Calculated properties

crystal	space group	case	theory	result
orthorhombic intermetallic Ca6Ag2Al	Immm, orthorhombic	-	r²SCAN	Ca 3d contribution to N(EF) in states per eV per Ca atom 0.56; Ag 4d contribution to N(EF) in states per eV per Ag atom 0.029; Al 3p contribution to N(EF) in states per eV per Al atom 0.95
KCuSeBr6	C2	-	r2SCAN+rVV10 shifted to the HSE06 gap	long-wavelength limit of the optical refractive index n∞ 2.50; high-frequency dielectric constant 6.24; index of refraction at 589 nm 3.26; optical birefringence (λ → ∞) 0.297; optical anisotropy Δn (589 nm) 1.093; E_onset (direct absorption, α = 1/μm) 1.92 eV
triclinic CoV3(PO4)4	P1, triclinic	-	r2SCAN+U	second-order elastic constant C24 -0.9 GPa; second-order elastic constant C25 0.8 GPa; second-order elastic constant C26 0.7 GPa; second-order elastic constant C34 2.1 GPa; second-order elastic constant C35 -4.5 GPa; second-order elastic constant C36 1.7 GPa
trigonal Y3P2Te	P-3m1, trigonal	-	r²SCAN	CIELAB lightness L* 57; color coordinate a* 3; CIE b* -9; metric chroma C*ab 9
Th2Zn17-type Pr2Fe17	R-3m	-	r²SCAN	total mag. moment w/o 4f contribution 43.74 μB per formula unit; μ₀M (excl. 4f moments) 1.88 T; Fermi-level spin polarization in percent (4f moments excluded) -57
NaInNpS4	Imma	-	r2SCAN+rVV10	average Bader charge of Na 0.85 e; average Bader charge of In 1.46 e; average Bader charge of Np 2.08 e; average Bader charge of S -1.10 e
monoclinic aluminum tantalum telluride (AlTa2Te4)	P21/c, monoclinic	-	r2SCAN+rVV10	average Bader volume of Al 10.5 Å3; average Bader volume of Ta 16.2 Å3; average Bader volume of Te 35.5 Å3
orthorhombic intermetallic SrCuGa3	Cmcm, orthorhombic	-	r²SCAN	wavelength of the reflectance dip 420 nm; reflectance R(λ_dip) 49 %
Ti5Si3	I4/mcm	-	r²SCAN	average Bader volume of Ti 11.8 Å3; average Bader volume of Si 21.3 Å3
orthorhombic cesium silver thorium selenide (CsAgThSe3)	Cmcm, orthorhombic	-	HSE	calculated minimum direct band gap 2.84 eV; bandgap calculated with spin–orbit coupling (SOC) 2.73 eV; calculated minimum vertical band gap in the presence of SOC 2.80 eV
hexagonal intermetallic LaAg2Al3	P6/mmm, hexagonal	-	r²SCAN	NN Ag–Al separation 2.73 Å; NN La–Ag separation 3.23 Å
cubic intermetallic HfIrZnAl	F-43m, cubic	-	r²SCAN	aluminum 3p occupation number per atom 2.7; band center ε_3p − E_VBM of occupied Al states -3.80 eV
monoclinic Sr3TeO6	P21/c, monoclinic	-	r²SCAN	average Bader charge of Sr 1.62 e; average Bader charge of Te 3.41 e; average Bader charge of O -1.38 e
rhombohedral lanthanum yttrium selenide (LaY4Se5)	R-3m, rhombohedral	-	r²SCAN	second-order elastic constant C11 126 GPa; second-order elastic constant C12 46.3 GPa; second-order elastic constant C13 70.8 GPa; second-order elastic constant C33 104 GPa; second-order elastic constant C44 64.8 GPa; second-order elastic constant C14 32.9 GPa
Ba2Ag4Sn5	Immm	119Sn Mössbauer spectrum	r²SCAN	average Mössbauer isomer shift (IS) referenced to CaSnO3 or SnO2 2.27 mm/s
orthorhombic intermetallic MgAg2	Cmcm, orthorhombic	-	r²SCAN	plasma frequency ωp 7.93 eV; Fermi-surface rms average of vF 12.1 ×10⁵ m/s; λ × ρ0 9.87 ×10⁻¹⁶ Ω m²; minimum plasma energy ħω_p 7.53 eV; plasma frequency along the direction where it is highest 8.41 eV; product of resistivity and electron mean free path along the most favourable axis 8.86 ×10⁻¹⁶ Ω m²